Computed values

compound & space group & theory & result \\
\hline
CsRbO & F-43m & r2SCAN+rVV10 & density 4.72 g/cm³; energy above competing phases 38 meV/atom; cohesive energy 2.59 eV/atom \\
KNaS$_{2}$Te & Cmc2$_{1}$ & G0W0 from r2SCAN & least direct gap by G0W0 from r2SCAN 2.31 eV; excess of the least direct gap over the band gap by G0W0 from r2SCAN 0.16 eV \\
F$_{8}$Hg$_{3}$O$_{2}$Ta$_{2}$ & C2/m & r2SCAN+rVV10 with independent particles and HSE06's gap & electronic permittivity by independent particles 3.67; Abbe number 7.9; limiting solar efficiency of a film 500 nm thick 2.9 %; absorption coefficient at 589 nm 0.00 per μm \\
paraelectric LiNbO3 & R-3c & a calculation of effective masses (r2SCAN on HSE06's structure, without spin-orbit coupling) & mean hole mass in r2SCAN 2.79 mₑ; density-of-states mass of the electrons 2.50 mₑ; electron mass in the lightest direction 0.50 mₑ; electron mass in the heaviest direction 0.75 mₑ; electrons' distance to the next band at their edge 1.12 eV; density-of-states mass of the holes 7.62 mₑ \\